Calculated properties

Ba2HfNbO6 (Fm-3m); DFT-HSE06; average DOS within approximately ±0.2 eV of the Fermi level 0.183 states/eV per atom
CO2 (P4_2/mnm), P = 6 GPa; GLLB-SC; calculated min. direct gap 10.60 eV
Hf2ScN (P6_3/mmc); optB88-vdW (remark: doubtful: it includes the strain energy of another functional's geometry); formation enthalpy -1.03 eV per atom
BaV2SnO6 (P4/mmm); DFT-PBEsol (remark: doubtful); reflectivity at 589 nm 20.50 %; index of refraction n for 589 nm light 2.533; optical constant k at λ = 589 nm 0.512; index of refraction n for 193 nm light 1.960; optical constant k at λ = 193 nm 1.817
LiPtPd2 (P4/mmm); PET-OMat-S (machine-learned potential); arithmetic mean of the Voigt and Reuss shear moduli 47.38 GPa; Young's modulus (Voigt–Reuss–Hill average) 128.6 GPa; C11 177.1 GPa; C12 123.4 GPa; C13 139.0 GPa; C33 197.4 GPa
CoAu5 (P4/mmm), under biaxial strain of -0.75% in the (001) plane; rev-vdW-DF2+SOC; net magnetic moment μ 0.29 Bohr magnetons per atom
In5Ga2AlN8 (P3m1), shear strain of +2.25% between the [1-100] and [11-20] directions; DFT-r2SCAN; calculated VBM–CBM gap 0.47 eV
Zr4GaSiC2 (P-6m2); DFT-r2SCAN; lattice parameter a 3.333 Å; lattice constant c 13.81 Å; crystallographic density D_x 6.081 g cm⁻³; ⟨d_NN⟩ 2.456 Å; min. Zr–1NN distance 2.299 Å; longest Zr bond length in the first coordination shell 2.318 Å
Tl2PuCl6 (P-3m1); PET-OMat-S (machine-learned potential); lowest Γ-point phonon frequency excluding acoustic modes (imaginary reported as negative) -41.22 cm-1
Hg2PoTe (P4/mmm), uniaxially strained by +2% along [110]; r2SCAN+SOC; V/N 30.0 Å³ per atom
Sc2TiIn (P4/mmm); DFT-PBEsol; formation enthalpy -0.21 eV per atom
Ti2Ta2CoAl7 (Imm2); PET-OMat-S (machine-learned potential); arithmetic mean of the Voigt and Reuss shear moduli 71.13 GPa; Young's modulus (Voigt–Reuss–Hill average) 179.6 GPa; Poisson's ratio from the Hill-averaged bulk and shear moduli 0.263; longitudinal sound velocity v_l (polycrystalline) 5.928 km s⁻¹; aggregate shear-wave velocity V_S 3.362 km s⁻¹; Debye temperature from elastic wave velocities 446.3 K